Calculated properties

| Formula | Symmetry | Case | Theory | Remark | Energy relative to the Cm order with 0% unlike pairs [meV/atom] |
|---|---|---|---|---|---|
| ordered Al0.5In0.25Ga0.25Se0.5S0.5 | Cm, #8 | Cm configuration, 67% heteroatomic pairs | vdW-DF-C09 | doubtful: it includes the strain energy of another functional's geometry | -6.517 |